Calculated properties

| formula | case | method | remark | widest pinhole diameter upon removal of the most weakly adsorbed molecule [angstrom] | vdW surface coverage fraction | D$_{max}$ of the openings in the layer [angstrom] | average elevation of the molecules' outermost atoms above the surface [angstrom] |
|---|---|---|---|---|---|---|---|
| clean (110) facet of Mo | full inhibitor layer of (diethylamino)trimethylsilane (bound by SiMe3(NEt2) → C4H10N* + SiC3H9*), A = 1.54 nm², θ = 1.3 molecules nm⁻² | r2SCAN+rVV10 | - | 7.2 | 0.82 | 1.9 | 4.5 |
| clean (110) facet of W | full inhibitor layer of benzenethiol (bound by PhSH → C6H5* + S* + ½ H2), A = 1.48 nm², θ = 2.0 molecules nm⁻² | r2SCAN+rVV10 | the first product reacted further; this form may be reached only by further steps | 4.1 | 0.86 | 2.5 | 2.9 |
| clean (0001) facet of Ru | full inhibitor layer of pentanenitrile (bound by BuCN → C5H8N* + ½ H2), A = 1.57 nm², θ = 2.5 molecules nm⁻² | r2SCAN+rVV10 | - | 4.7 | 0.85 | 2.6 | 4.1 |
| 2×1-reconstructed Si(100) with both atoms of each dimer terminated by one H apiece | full inhibitor layer of butylphosphonic acid (bound by BuPO3H2 + H* → PC4H10O3* + H2), A = 1.18 nm², θ = 5.1 molecules nm⁻² | r2SCAN+rVV10 | this layer may not form | 1.3 | 1 | 0.1 | 8.5 |